- the gas-phase dissociation PtCl2 → PtCl + Cl: CCSD(T)//ωB97X-D3(BJ) (remark: not checked against measurements) bond dissociation energy at 0 K 3.56 eV
- dissociation of gaseous Nb(SiH3)F4 into NbF4 and SiH3: ωB97M-V//ωB97X-D3(BJ) (remark: not checked against measurements) bond dissociation energy at 0 K 1.75 eV
- gas-phase dissociation GeCl4(PMe3) → GeCl4 + PMe3: r2SCAN-D4//ωB97X-D3(BJ) (remark: not checked against measurements) bond dissociation energy at 0 K 0.49 eV
- reaction SiH3F(g) → SiH2F(g) + H(g): PBE0-D3(BJ)//ωB97X-D3(BJ) (remark: not checked against measurements) bond dissociation energy at 0 K 3.78 eV
- dissociation of gaseous ScCl3(PH3) into ScCl3 and PH3: CCSD(T)//ωB97X-D3(BJ) (remark: not checked against measurements) bond dissociation energy at 0 K 0.96 eV
- the gas-phase dissociation SnCl4(thf) → SnCl4 + THF, thf: tetrahydrofuran: ωB97M-V//ωB97X-D3(BJ) (remark: not checked against measurements) bond dissociation energy at 0 K 0.58 eV
- dissociation of gaseous ZnCl(OAc) into ZnCl and OAc: B2GP-PLYP-D3(BJ)//ωB97X-D3(BJ) (remark: not checked against measurements) bond dissociation energy at 0 K 4.32 eV
- gas-phase dissociation TiCp(OMe)3 → Ti(OMe)3 + Cp: r2SCAN-D4//ωB97X-D3(BJ) (remark: not checked against measurements) bond dissociation energy at 0 K 3.07 eV
- the gas-phase dissociation InCl(AsH3) → In(AsH3) + Cl: PBE0-D3(BJ)//ωB97X-D3(BJ) (remark: not checked against measurements) bond dissociation energy at 0 K 4.44 eV
- reaction IrO2Br(g) → IrO2(g) + Br(g): r2SCAN-D4//ωB97X-D3(BJ) (remark: not checked against measurements) bond dissociation energy at 0 K 3.34 eV
- gas-phase dissociation IrCp(CO)(CNMe) → IrCp(CO) + CNMe, CNMe: methyl isocyanide: B2GP-PLYP-D3(BJ)//ωB97X-D3(BJ) (remark: not checked against measurements; a ground state's spin is unsure) bond dissociation energy at 0 K 3.30 eV
- gas-phase dissociation SiH2MeCl → SiH2Me + Cl: PBE0-D3(BJ)//ωB97X-D3(BJ) (remark: not checked against measurements) bond dissociation energy at 0 K 4.70 eV
- reaction AlCl2Br(g) → AlClBr(g) + Cl(g): PBE0-D3(BJ)//ωB97X-D3(BJ) (remark: not checked against measurements) bond dissociation energy at 0 K 4.78 eV
- gas-phase dissociation BCl2(OMe) → BCl2 + OCH3: CCSD(T)//ωB97X-D3(BJ) (remark: not checked against measurements) bond dissociation energy at 0 K 5.86 eV
- the gas-phase dissociation Ir(thd)(CO) → Ir(CO) + thd, thd: 2,2,6,6-tetramethyl-3,5-heptanedionato: r2SCAN-D4//ωB97X-D3(BJ) (remark: not checked against measurements) bond dissociation energy at 0 K 3.84 eV
- the gas-phase dissociation Zr(MeCp)2(OMe) → Zr(MeCp)2 + OCH3: B2GP-PLYP-D3(BJ)//ωB97X-D3(BJ) (remark: not checked against measurements) bond dissociation energy at 0 K 4.93 eV
- gas-phase dissociation MoCp2Cl → MoCp2 + Cl: PBE0-D3(BJ)//ωB97X-D3(BJ) (remark: not checked against measurements) bond dissociation energy at 0 K 3.46 eV
- reaction RuO3F(g) → RuO2F(g) + O(g): r2SCAN-D4//ωB97X-D3(BJ) (remark: not checked against measurements) bond dissociation energy at 0 K 3.86 eV
- gas-phase dissociation CuCp(N2) → CuCp + N2: PBE0-D3(BJ)//ωB97X-D3(BJ) (remark: not checked against measurements) bond dissociation energy at 0 K 1.18 eV
- reaction TaF2(NH2)(g) → TaF(NH2)(g) + F(g): r2SCAN-D4//ωB97X-D3(BJ) (remark: not checked against measurements; a ground state's spin is unsure) bond dissociation energy at 0 K 6.51 eV
- the gas-phase dissociation MoCl2Br → MoClBr + Cl: ωB97M-V//ωB97X-D3(BJ) (remark: not checked against measurements) bond dissociation energy at 0 K 3.91 eV
- reaction SnCl3(NH2)(g) → SnCl2(NH2)(g) + Cl(g): r2SCAN-D4//ωB97X-D3(BJ) (remark: not checked against measurements) bond dissociation energy at 0 K 3.47 eV
- reaction BBrI(g) → BI(g) + Br(g): B2GP-PLYP-D3(BJ)//ωB97X-D3(BJ) (remark: not checked against measurements) bond dissociation energy at 0 K 3.03 eV
- gas-phase dissociation Zr(NH2)(NMe2)2 → Zr(NH2)(NMe2) + NMe2: B2GP-PLYP-D3(BJ)//ωB97X-D3(BJ) (remark: not checked against measurements; a ground state's spin is unsure) bond dissociation energy at 0 K 4.12 eV